{"compound": "Ru (31-40) grain boundary with substitutional C at the loose site", "method": "r2SCAN (CP2K, on a learned potential's structure, mesh ang: 28, transmission mesh ang: 130)", "specific resistance [fΩ m²]": 0.953}
{"compound": "substitutional Se on Si site 3 (4 Si neighbours) in plane 3 of the a-Ti0.50(Si,Ge)0.50/Si0.5Ge0.5 interface (wide sample 6)", "method": "HSE06 + SOC", "segregation energy from the bulk [eV]": -0.88, "shift of the electron barrier [eV]": -0.460}
{"compound": "O hop through the O-Si(IV)-O unit in amorphous SiO2 (structure D, site 80, ∠Si-O-Si = 128° and 124°)", "method": "r2SCAN (VASP, on a learned potential's structure, repeats: 2x2x1)", "formation energy relative to the atom in crystalline Si [eV]": 4.11}
{"compound": "P for Ge in the film (site 3, with 5 Ti, 1 Ge and 1 Si as neighbours) at a contact of amorphous Ti0.50(Si,Ge)0.50 on Si0.5Ge0.5, sample 13", "method": "HSE06 + SOC", "segregation energy from the bulk [eV]": -1.45, "shift of the electron barrier [eV]": -0.053}
{"compound": "O/Ir(111) system at an applied strain of +6.5%", "method": "HSE06 (our DFT code, free layers: 2, k points: 12, layers: 4)", "O adsorption energy at 1/4 ML [eV]": -2.69, "change in work function at 1/4 ML [eV]": 0.12}
{"compound": "Ge diffusion step along Si(0)–Ge–CH2 (Ge and CH2 occupying the Si(+3) and O positions, respectively) at entry 12 (2.52 Å Si–Si bond, 132° Si–O–Si angle) of the +4.0%-strained model G Si(110)–SiO2 boundary", "method": "HSE06 (VASP, on a learned potential's structure, mesh: 2, spin orbit: False)", "energy change in the hop [eV]": 1.02}
{"compound": "substitutional As on Ge site 5 (5 Ti, 1 Ge and 1 Si neighbors) in the amorphous Ti0.33(Si,Ge)0.67 contact film on Si0.5Ge0.5 (sample 2)", "method": "HSE06 + SOC", "segregation energy from the bulk [eV]": -1.18, "shift of the electron barrier [eV]": -0.018}
{"compound": "amorphous Ti0.50(Si,Ge)0.50 contact on Si0.5Ge0.5 (sample 16) with B next to 3 Ti, 2 Ge and 4 Si atoms at void site 2 of the film", "method": "HSE06 (our DFT code, unrelaxed, k points: 2)", "segregation energy from the bulk [eV]": -0.43, "shift of the electron barrier [eV]": -0.270}